DFT results

With DFT-LDA, we obtain for trigonal LaLi₂NaP₂ (space group No. 164) a lowest optical phonon at the zone centre (negative if imaginary) of 119.6 cm⁻¹. With SevenNet-0 (machine-learned potential), we obtain for rhombohedral Al₄BN₅ (space group No. 160) a lowest optical phonon at the zone centre (negative if imaginary) of 113.8 cm⁻¹. Calculations on tetragonal CuNiIr (space group No. 107) (at 7.5 GPa) with HSE06 hybrid DFT yield a lowest optical phonon at the zone centre (negative if imaginary) of 141.9 cm⁻¹. Calculations on monoclinic Nb₂AlLuO₈ (space group No. 8) with MACE-MPA-0 (machine-learned potential) yield a lowest optical phonon at the zone centre (negative if imaginary) of 87.75 cm⁻¹.